Calculated properties

crystal  case  functional  remark  Bader charge of the molecule [e]  bond length in the molecule [Å]  largest displacement of an atom of the glass [Å]  strain energy of the glass [eV]
a-SiO<sub>2</sub> (normal density, bond-switching model)  one N2 molecule, at the saddle point of the hop through one cell's limiting aperture, a ring window of 7 Si and 7 O atoms, centered 2.38 Å from the closest atom of the undeformed glass, nearest contact N–O 2.53 Å  r2SCAN+rVV10  the glass is a bond-switching model  -0.03  1.113  0.23  0.23